| crystal | symmetry | case | functional | computed energy band gap [eV] |
|---|---|---|---|---|
| Zr2ZnAl | I4/mmm | - | TASK | 0.00 |
| SiSe | Cmc21 | sheet, 3 layers | HISS | 1.39 |
| (110)-oriented tetragonal IrRhGe4 surface | I41/amd | 6.2 Å thick layer | HSE06 | 0.00 |
| (110)-oriented tetragonal Zr8Sn surface | I4/mmm | 6.8 Å thick layer | HISS | 0.00 |
| (001)-oriented cubic BaCuAs surface | P213 | 13.2 Å thick layer | HSE06 | 1.32 |
| (110)-oriented tetragonal YSc4Pd5 surface | P4/mmm | 7.0 Å thick layer | PBEsol | 0.00 |
| (010)-oriented monoclinic K2HSBr surface | P21/m | 14.4 Å thick layer | PBEsol | 3.10 |
| monoclinic Ga8Te3Se5 | Cm | two-dimensional crystal, 2-layer-thick film | HISS | 2.27 |